HSE06 (with r2SCAN's spin-orbit coupling added) gives Be7MgTe8 (C2, #5) (gap: HSE06, wavelength: 635, thickness: 500) a calculated fundamental gap including spin–orbit effects of 2.45 eV and a calculated offset of the smallest direct gap above the band gap in the presence of spin-orbit interaction of 0.00 eV.

r2SCAN's bands with HSE06's correction to the gap (with spin-orbit coupling) predicts that Co3RhSn3Ge3Te6 (R-3) (temperature: 300, carriers: electrons, doping: 19) has a calculated fundamental gap including spin–orbit effects of 0.92 eV.